Calculations on AsInO3 (R3m) with r2SCAN yield a theoretical density of 5.07 g/cm^3, an energy above the lowest-energy combination of other phases of 39 meV/atom and an E_coh of 4.28 eV/atom.
With r2SCAN, we obtain for K2NdO15P5 (Cc) a theoretical density of 3.16 g/cm^3 and an energy above the lowest-energy combination of other phases of 5 meV/atom.
Calculations on Ge2N3Na (Cmc2_1) with r2SCAN yield a theoretical density of 4.78 g/cm^3, an energy above the lowest-energy combination of other phases of -124 meV/atom and an E_coh of 4.21 eV/atom.
With r2SCAN+rVV10, we obtain for MgGaAlS4 (I-4) a theoretical density of 2.71 g/cm^3, an energy above the lowest-energy combination of other phases of 19 meV/atom and an E_coh of 4.22 eV/atom.
Calculations on Ba2Cu2LaNbO8 (Ima2) with r2SCAN+U yield a theoretical density of 6.64 g/cm^3 and an energy above the lowest-energy combination of other phases of -18 meV/atom.
Calculations on AgSSc3 (Pnma) with r2SCAN yield a theoretical density of 4.44 g/cm^3, an energy above the lowest-energy combination of other phases of 27 meV/atom, an E_coh of 4.53 eV/atom and a DOS at E_F of 0.58 per eV per atom.
With r2SCAN, we obtain for In2Se3Zr (P2_1/m) a theoretical density of 5.42 g/cm^3, an energy above the lowest-energy combination of other phases of 38 meV/atom and an E_coh of 3.99 eV/atom.
Calculations on Mg2SrZn3 (Cmmm) with r2SCAN yield a theoretical density of 4.28 g/cm^3, an energy above the lowest-energy combination of other phases of 0 meV/atom, an E_coh of 1.80 eV/atom and a DOS at E_F of 0.37 per eV per atom.
Calculations on ordered Sr0.75Ca0.25TiO3 (C2) with r2SCAN+rVV10 yield a theoretical density of 4.89 g/cm^3, an energy above the lowest-energy combination of other phases of 11 meV/atom and an E_coh of 6.61 eV/atom.
Experimentally, Mn2GeO4 (Pnma) has a density of 4.79 g/cm³ (α, olivine type, X-ray density). With r2SCAN+U, we obtain for Mn2GeO4 (Pnma) a theoretical density of 4.78 g/cm^3 and an energy above the lowest-energy combination of other phases of -23 meV/atom.
Calculations on Bi3SSe2 (P-3m1) with r2SCAN+D4 yield a theoretical density of 7.65 g/cm^3, an energy above the lowest-energy combination of other phases of 28 meV/atom and a DOS at E_F of 0.06 per eV per atom.
Calculations on PtSb2Sr (Cmcm) with r2SCAN+rVV10 yield a theoretical density of 8.22 g/cm^3, an energy above the lowest-energy combination of other phases of 54 meV/atom, an E_coh of 4.25 eV/atom and a DOS at E_F of 0.30 per eV per atom.
Calculations on Mg5O6Zn (C2/m) with r2SCAN+U yield a theoretical density of 4.18 g/cm^3 and an energy above the lowest-energy combination of other phases of 15 meV/atom.
With r2SCAN+rVV10, we obtain for Pd2Y3 (R-3) a theoretical density of 6.58 g/cm^3, an energy above the lowest-energy combination of other phases of 13 meV/atom, an E_coh of 5.10 eV/atom and a DOS at E_F of 1.02 per eV per atom.
Calculations on Cd6O8Pt (Fm-3m) with r2SCAN yield a theoretical density of 8.15 g/cm^3, an energy above the lowest-energy combination of other phases of 0 meV/atom and an E_coh of 3.49 eV/atom.
Calculations on CdO5Si2 (Pbam) with r2SCAN yield a theoretical density of 5.43 g/cm^3, an energy above the lowest-energy combination of other phases of 152 meV/atom and an E_coh of 5.54 eV/atom.